Computed values

Formula, System, Theory, Result
N_ad on NiAl(100) (Al termination), "1.5 N atoms/nm², most stable site", rev-vdW-DF2, N height above the topmost atoms of the clean surface 0.56 angstrom; r(N–nearest Al) 2.01 angstrom; r(N–nearest Ni) 2.20 angstrom; partial charge on N from Bader analysis -2.25 e
interstitial nitrogen under the surface of ferromagnetic cobalt(0001), "the most weakly bound atom of an adsorbed layer of 4.2 N atoms/nm² (2 per cell), with the others left on the surface, most stable site up to 2.15 Å deep", rev-vdW-DF2, N height above the topmost atoms of the clean surface -0.80 angstrom; r(N–nearest Co) 1.80 angstrom; distance d_N–N to the nearest neighbouring N of the overlayer 3.60 angstrom; partial charge on N from Bader analysis -1.09 e; change in the slab's magnetic moment -3.6 μB
N absorbed interstitially below the stepped Ru(10-15) surface, "1.0 N atoms/nm², most stable site 2.15 to 4.3 Å deep", rev-vdW-DF2, N height above the topmost atoms of the clean surface -5.09 angstrom; r(N–nearest Ru) 2.00 angstrom; partial charge on N from Bader analysis -1.03 e